Calculated properties

compound; case; theory; remark; classical hole-capture energy barrier from the crossing of the configuration-coordinate curves, initial charge -2 [eV]
monoclinic hafnium oxide; Al_Hf–Al_Hf complex, M_tot = 1 μ_B at q = -1, M_tot = 0 μ_B at q = -2, metastable state at q = -2; DD-r2SCAN; "one charge is never the lowest (negative U); one vibration describes it poorly; the carrier changes its orbital on the way; the host also self-traps holes; from an extrapolated curve; such barriers missed their lab check, and real ones can be far lower"; 0.00